DFT results

harmonic transition-state theory on RPBE//rev-vdW-DF2 predicts that scission of surface-bound CCCC into surface-bound CCC and a carbon adatom on Mo(321) (remark: the saddle has no imaginary mode on a rigid slab) has a log10 of the rate constant of the forward reaction in s⁻¹ at 200 °C of 1.6, a log10 of the rate constant of the forward reaction in s⁻¹ at 300 °C of 3.6, a log10 of the rate constant of the forward reaction in s⁻¹ at 400 °C of 5.0 and a log10 k_b (s⁻¹ per site, unit coverages) at 300 °C of 1.4.
rev-vdW-DF2 predicts that RuO3 adsorbed on Al-terminated RuAl(100) (remark: this method missed its lab check on binding energies) has a harmonic free energy of adsorption at 10 Pa and 200 °C of -5.11 eV, a harmonic free energy of adsorption at 10 Pa and 300 °C of -4.82 eV and a harmonic free energy of adsorption at 10 Pa and 400 °C of -4.52 eV.
r²SCAN predicts that interstitial H in monoclinic ZrO2 [P21/c] (charge +1, C1 symmetry, atom: the defect's H, with 1 O and 1 Zr as neighbours) has a highest single-atom vibrational wavenumber with all other atoms frozen of 3413 1/cm, a ν̃_E (intermediate-stiffness axis, all other atoms fixed) of 896 1/cm and an Einstein wavenumber along the softest principal axis (all other atoms fixed) of 728 1/cm.
r2SCAN+rVV10 gives the reaction MoOF4 → MoOF3* + F* (with one of the surface's OH pulled off it and onto the Mo) on amorphous Al2O3 with 7.2 OH per nm² (1.11 nm² cell) (remark: one patch of a glass that a learned potential made; the slab has a lower form) a product-state length of the newly formed Mo–O bond of 1.86 Å and a product-state length of the newly formed F–Al bond of 1.67 Å.
PBE0-D3(BJ) predicts that the gas-phase reaction SnH2Et2 → SnHEt2 + H has a R(Sn-H_LG) in the reactant, LG = leaving group of 1.719 Å, a summed Wiberg-Mayer bond order to the departing ligand of 0.93, a relaxed force constant of the bond that breaks of 210 N/m, a Bader charge of the leaving ligand in the reactant of -0.37 e and an electronic dissociation energy with fragments kept at their geometries in the reactant of 321 kJ/mol.
rev-vdW-DF2 gives In substituting for one Ru atom at a depth of 3.0 Å in Ru(10-10) an In height above the topmost atoms of the clean surface of -3.01 Å, an In offset from the lattice site of 0.01 Å, a distance from the indium atom to its nearest ruthenium neighbor of 2.72 Å, an In Bader charge of 0.56 e and a largest host-lattice atomic displacement u_max of 0.12 Å.
HSE06 ΔSCF on r2SCAN+rVV10 geometries predicts that a surface O atom (bonded to Si, and to Hf of the adsorbate; 0.3 Å below the adsorbate-free surface's top heavy atom) beside the adsorbed product of the step Hf-O-H* + Sn(NMe2)4 → Hf-O-Sn(NMe2)3* + HNMe2 (earlier: HfCl4 binds at O-H and loses Cl as HCl, then H2O replaces the grafted group's Cl with OH, releasing HCl (three times)) on α-cristobalite SiO2(101) with 4.9 single silanols per nm² (coverage 0.61 per nm²) (remark: its lab check passed, but had no case like this; the product may have lower forms) has an O 1s BE (vs. E_vac of the adsorbate-free surface, one-point calibration to experiment) of 536.70 eV and an O 1s BE shift from the substrate signal of -1.25 eV.
HSE06-D3(BJ)//r2SCAN+rVV10 gives the etch step (*N)2SiF2 + H2O(g) → (*N)SiF2(OH) + *NH (H2O breaking the Si-N back bond; once the site has reacted with 1 HF) on amorphous Si3N4 with 4.3 NH2 and 4.3 NH per nm² (at the Si that starts bonded to F at 1.59, F at 1.60, N at 1.72 and N at 1.73 Å, whose 1.72 Å bond breaks, 1.16 nm² cell) (remark: not checked against measurements; its edge-sharing tetrahedra may be unusually reactive; one patch of a glass that a learned potential made; one site of one small amorphous model; the surface is metastable, as it has a lower form) a relative energy of the product (separated reactants = 0) of -0.40 eV.